Calculated properties

thermal ALD of Rh on Rh(211) from Rh(acac)3, then HCOOH, doses: 10 Pa for 2 s then 100 Pa for 10 s, with 5 s purges, acac: acetylacetonate by a mean-field microkinetic model on r2SCAN+rVV10//rev-vdW-DF2 (worse than guessing on published processes) (remark: this model missed its lab check; every site acts as a step edge in the model; the model has no sink for the precursor's carbon, so any that stays limits growth; the slab's lower magnetic state isn't used; self-limited growth) => net Rh gain per ALD cycle at a substrate temperature of 400 °C 0.92 atoms/nm²